Computed values

3C-SiC [F-43m], vacancy of Si next to interstitial H, 3C polytype, charge 0, spin 3/2, about C3v symmetry, nucleus: C with 4 Si at 1.88 to 1.90 Å, 2.91 Å from the atom with the most spin, mean of 3 alike
functional: PBEsol on HSE06 geometries
remark: a state with opposed spins is lower; not HSE06's ground state
isotropic ¹³C hyperfine coupling constant: 5.16 MHz
¹³C anisotropic hyperfine parameter b (A∥ = a + 2b): 1.87 MHz
N↑ − N↓ in the atom's Voronoi cell: 0.052 electrons